First-principles data

When the CaNiAsN (100) surface [P4/nmm] (3.7 Å thick layer) is calculated with r2SCAN meta-GGA, the CBM depth below vacuum is 3.18 eV.
We ran optB86b-vdW on the Pb2SnSeTe2 (11-20) surface [P3m1] (11.1 Å thick layer) and found that its CBM depth below vacuum is 4.12 eV.
We ran DFT-LDA on a (11-20)-oriented surface of CdS (cadmium sulphide) [R3m] (8.2 Å thick layer) and found that its CBM depth below vacuum is 4.52 eV. Experiment gives CdS (P63mc) an electron affinity of 4.5 eV (approximate value).
We ran HSE06 hybrid DFT on the (11-20) surface of WMoAl2N4 [P3m1] (6.0 Å film) and found that its CBM depth below vacuum is 3.27 eV.
We ran optB88-vdW on the KIrS2 (11-20) surface [P-3m1] (7.3 Å thick layer) and found that its CBM depth below vacuum is 3.24 eV.
When the ordered Cd0.5Zn0.5O (010) surface [Pna2_1] (10.3 Å thick layer) is calculated with HSE06 hybrid DFT, the CBM depth below vacuum is 4.53 eV.
When the Zr2N2S (11-20) surface [P-3m1] (5.4 Å thick layer) is calculated with WC, the CBM depth below vacuum is 3.10 eV.
When the Na6AsBi (11-20) surface [P-6m2] (10.5 Å thick layer) is calculated with optPBE-vdW, the CBM depth below vacuum is 3.37 eV.
When a two-dimensional (2D) nanosheet of MgSn3O4 [C2/m] (1 monolayer) is calculated with rVV10, the CBM depth below vacuum is 2.89 eV.
We ran r2SCAN meta-GGA on the (11-20) surface of CaGeO3 [R-3] (10.3 Å film) and found that its CBM depth below vacuum is 2.68 eV.
We ran r2SCAN meta-GGA on the NaCrSe2 (11-20) surface [R3m] (7.4 Å thick layer) and found that its CBM depth below vacuum is 4.17 eV.
When the (100) surface of Sr2Ti2AsSbOF2 [I4mm] (4.0 Å film) is calculated with HSE06 hybrid DFT, the CBM depth below vacuum is 3.03 eV.